DFT results

Crystal & Space group & Case & Theory & Remark & Result \\
\hline
monoclinic HfO2 & P21/c & Sc on Hf's site next to Si on Hf's site, charge 0, spin 1/2, about C1 symmetry, nucleus: O with 1 Si at 1.73 Å and 1 Hf at 2.21 Å, with the most spin & PBEsol on HSE06 geometries & a lower, rearranged state exists & isotropic hyperfine interaction with the oxygen-17 nucleus -45.1 MHz; uniaxial hyperfine constant b of the oxygen-17 nucleus (A∥ = a + 2b) -73.9 MHz; ¹⁷O NQCC 7.49 MHz; atomic spin population (Voronoi partitioning) 0.468 electrons \\
monoclinic zirconia & - & Ca replacing Zr neighboring a vacant O site, charge -1, spin 1/2, on the O site with 3 Zr at a mean 2.09 Å, about C1 symmetry, nucleus: O with 2 Zr at 1.99 to 2.03 Å and 1 Ca at 2.29 Å, 3.68 Å from the atom with the most spin & hybrid DFT (HSE06) & - & isotropic hyperfine interaction with the oxygen-17 nucleus -6.49 MHz; uniaxial hyperfine constant b of the oxygen-17 nucleus (A∥ = a + 2b) -1.55 MHz; ¹⁷O NQCC 1.41 MHz; electric field gradient asymmetry parameter 0.12; atomic spin population (Voronoi partitioning) 0.022 electrons; integrated s spin density inside the atomic PAW sphere 0.001 electrons \\
theta-alumina & C2/m, #12 & Ga replacing Al neighboring a vacant Al site, charge -2, spin 1/2, on the Al site with 4 O at a mean 1.77 Å and the Al site with 4 O at a mean 1.77 Å, about C1 symmetry, nucleus: O with 2 Al at 1.89 to 1.90 Å, with the most spin & PBEsol on HSE06 geometries & - & isotropic hyperfine interaction with the oxygen-17 nucleus -28.6 MHz; uniaxial hyperfine constant b of the oxygen-17 nucleus (A∥ = a + 2b) -106 MHz; ¹⁷O NQCC -11.7 MHz; atomic spin population (Voronoi partitioning) 0.719 electrons \\
HZO & Pc, #7 & Sc replacing Hf neighboring Si replacing Hf, polar orthorhombic phase, Hf and Zr in alternate (001) planes, charge 0, spin 1/2, about C1 symmetry, nucleus: O with 1 Si at 1.88 Å, 1 Hf at 2.10 Å and 1 Zr at 2.24 Å, 2.21 Å from the atom with the most spin & r2SCAN on HSE06 geometries & a lower, rearranged state exists; in a test radical the isotropic part was over 25% off the all-electron value & isotropic hyperfine interaction with the oxygen-17 nucleus -64.2 MHz; uniaxial hyperfine constant b of the oxygen-17 nucleus (A∥ = a + 2b) -44.3 MHz \\